First-principles data

cubic BAs (F-43m), Be on B's site next to Si on B's site, charge 0, atom: Be with 4 As at 2.13 Å, part of the defect | HSE06 ΔSCF on r²SCAN geometries (remark: such values missed their lab check, which had only other elements; one k-point can split like atoms by about 0.3 eV) | core-level Be 1s binding-energy shift (relative to Be on B's site at charge -1): 0.51 eV
aluminium nitride (AlN), S–Be complex (S(N)–Be(Al)), charge 0, atom: Be with 3 N at 1.76 to 1.77 Å and 1 S at 2.12 Å, part of the defect | r²SCAN ΔSCF (remark: such values missed their lab check, which had only other elements) | core-level Be 1s binding-energy shift (relative to Be on Al's site at charge -1): 0.42 eV